PET-MAD-S 1.6 (machine-learned potential) predicts that cubic ZrAuCu4 [No. 216] ((111) plane strained biaxially by +0.8%) has an energy relative to the unstrained cell of 1.376 meV/atom and a mean in-plane stress, positive in tension of 1.986 GPa.
r²SCAN+D3(BJ) gives CdI2-type HfS2 (+1.5% uniaxial strain parallel to [11-20]) an energy relative to the unstrained cell of 2.134 meV/atom and a uniaxial stress, positive in tension of 2.123 GPa.
PET-MAD-S 1.6 (machine-learned potential) predicts that cubic BAs [F-43m] (+3% uniaxial strain along [001], other dimensions held) has an energy relative to the unstrained cell of 9.740 meV/atom and a uniaxial stress, positive in tension of 7.409 GPa.
r²SCAN predicts that trigonal BaSrAl2Ga2O8 [No. 147] (+1% biaxial (0001) strain at constant perpendicular cell length) has an energy relative to the unstrained cell of 2.417 meV/atom and a mean in-plane stress, positive in tension of 2.690 GPa.
PET-MAD-S 1.6 (machine-learned potential) gives rhombohedral CsRb2BiF6 [No. 146] ((0001) plane strained biaxially by +0.5%) an energy relative to the unstrained cell of 0.155 meV/atom and a mean in-plane stress, positive in tension of 0.220 GPa.
AM05 predicts that MgO [Fm-3m] (+4.5% shear strain between [001] and [110]) has an energy relative to the unstrained cell of 8.644 meV/atom and a shear stress of 6.566 GPa.
PET-OMAD-S (machine-learned potential) predicts that monoclinic SnSi4Ge2C [No. 6] ((001) plane strained biaxially by +2%) has an energy relative to the unstrained cell of 7.342 meV/atom and a mean in-plane stress, positive in tension of 3.030 GPa.
PET-MAD-S 1.6 (machine-learned potential) predicts that rhombohedral FrPtF6 [No. 166] (+2% biaxial (0001) strain at constant perpendicular cell length) (remark: doubtful: it relaxed to a cell whose proportions differ from the given one's by over 8%) has an energy relative to the unstrained cell of 2.157 meV/atom and a mean in-plane stress, positive in tension of 0.884 GPa.
r²SCAN predicts that hexagonal BiTeF [No. 186] ((0001) plane strained biaxially by +2%) has an energy relative to the unstrained cell of 5.472 meV/atom and a mean in-plane stress, positive in tension of 1.527 GPa.
LDA predicts that rhombohedral KInC2O6 [No. 148] ((0001) plane strained biaxially by +0.8%) has an energy relative to the unstrained cell of 0.472 meV/atom and a mean in-plane stress, positive in tension of 0.893 GPa.
r²SCAN predicts that low-pressure Mg3BN3 ((0001) plane strained biaxially by -0.75%) has an energy relative to the unstrained cell of 1.003 meV/atom and a mean in-plane stress, positive in tension of -1.757 GPa.
modified Tersoff (force field) predicts that 2H-Si (+4.5% [1-100]/[0001] shear strain) has an energy relative to the unstrained cell of 7.332 meV/atom and a shear stress of 2.551 GPa.
PET-OMat-S (machine-learned potential) predicts that tetragonal SiS2 [I-42d] (-0.8% biaxial strain in the (001) plane) has an energy relative to the unstrained cell of 0.195 meV/atom and a mean in-plane stress, positive in tension of -0.168 GPa.
CHGNet 0.3.0 (machine-learned potential) predicts that monoclinic La6Sb3Se2S [No. 12] (+3% uniaxial strain parallel to [010]) has an energy relative to the unstrained cell of 5.886 meV/atom and a uniaxial stress, positive in tension of 1.837 GPa.
PET-OMAD-S (machine-learned potential) gives hexagonal SiO2 [No. 182] (+1.6% uniaxial strain parallel to [0001]) an energy relative to the unstrained cell of 2.637 meV/atom and a uniaxial stress, positive in tension of 3.331 GPa.
LDA gives rhombohedral CsPbBr3 [No. 167] (+3% biaxial (0001) strain at constant perpendicular cell length) an energy relative to the unstrained cell of 12.65 meV/atom and a mean in-plane stress, positive in tension of 1.693 GPa.
BEEF-vdW gives monoclinic Ba2BiTaO6 (+1% uniaxial strain parallel to [001]) an energy relative to the unstrained cell of 0.728 meV/atom and a uniaxial stress, positive in tension of 1.557 GPa.
PBEsol predicts that alpha-Mg3Sb2 (+1.5% strain along [0001], no Poisson relaxation) has an energy relative to the unstrained cell of 1.430 meV/atom and a uniaxial stress, positive in tension of 1.185 GPa.
GFN1-xTB (tight binding) predicts that Si2GeSn [P3m1] (-3% biaxial strain in the (10-10) plane) has an energy relative to the unstrained cell of 19.20 meV/atom and a mean in-plane stress, positive in tension of -4.129 GPa.
rigid-ion Morse (force field) predicts that cubic Mg6GeO8 [No. 225] ((001) plane strained biaxially by -1.5%) has an energy relative to the unstrained cell of 3.955 meV/atom and a mean in-plane stress, positive in tension of -4.308 GPa.
r²SCAN gives Ge-III ((001) plane strained biaxially by +3%) an energy relative to the unstrained cell of 18.78 meV/atom and a mean in-plane stress, positive in tension of 4.528 GPa.
r²SCAN gives tetragonal In4N2PAs [No. 82] ((001) plane strained biaxially by +1.5%) an energy relative to the unstrained cell of 2.870 meV/atom and a mean in-plane stress, positive in tension of 1.466 GPa.
PBEsol predicts that monoclinic Ag2ZnSiS4 [No. 7] (-1% uniaxial strain parallel to [001]) has an energy relative to the unstrained cell of 0.359 meV/atom and a uniaxial stress, positive in tension of -0.563 GPa.
TM predicts that rhombohedral B2AsSb [No. 160] ((0001) plane strained biaxially by +2.4%) has an energy relative to the unstrained cell of 16.12 meV/atom and a mean in-plane stress, positive in tension of 6.620 GPa.